Simulation summary

When SnNaOF3 in Pnma, no. 62 is calculated with hybrid DFT (HSE06), the cell volume per atom is 14.2 Å³/atom. We ran DFT (r2SCAN) on MnFeRh2 in Fm-3m and found that its cell volume per atom is 13.8 Å³/atom. We ran r2SCAN+rVV10 on MgYCaLiS4 in P2/m, no. 10 and found that its cell volume per atom is 20.1 Å³/atom. We ran r2SCAN+rVV10 on AuP5O13 in Pc, no. 7 and found that its cell volume per atom is 12.5 Å³/atom. We ran DFT (r2SCAN) on ThSmGe2 in Cmcm, no. 63 and found that its cell volume per atom is 26.4 Å³/atom. We ran DFT (r2SCAN) on Mo4Hf4C7N in P63mc, no. 186 and found that its cell volume per atom is 11.1 Å³/atom. When TaTiN3 in R-3, no. 148 is calculated with DFT (r2SCAN), the cell volume per atom is 11.0 Å³/atom. When Al3CuPN5 in P21, no. 4 is calculated with r2SCAN+rVV10, the cell volume per atom is 10.1 Å³/atom.